Simulation summary

Formula  System  Theory  r_Ta–O (bond cleaved in the reaction) [Å]  Ta-O MBO (bond broken on reaction)  r_Al–Cl (bond cleaved in the reaction) [Å]  Al-Cl MBO (bond broken on reaction)  Ta–Cl distance (bond formed in the reaction) [Å]  Mayer bond order (MBO) of the Ta–Cl bond created during the reaction
the product complex of the gas-phase ligand exchange Ta(CH3O)5 + AlCl3 → Ta(CH3O)4Cl + Al(CH3O)Cl2  singlet  ωB97X-D3(BJ)  2.15  0.48  3.57  0.00  2.42  0.99